Simulation summary

| Crystal | Symmetry | Method | Signed inversion gap at the HSE06 level (positive if normal, negative if inverted) [eV] |
|---|---|---|---|
| AgSbTe | Pnma | HSE06 with spin-orbit coupling | -0.12 |